{"formula": "YPdAs", "sg": "P63mc", "xc": "TPSS", "mean density of states in a window of roughly ±0.2 eV centred on EF [states/eV per atom]": 0.189}
{"formula": "HfTa2W3", "sg": "P-3m1", "xc": "WC", "mean density of states in a window of roughly ±0.2 eV centred on EF [states/eV per atom]": 0.997}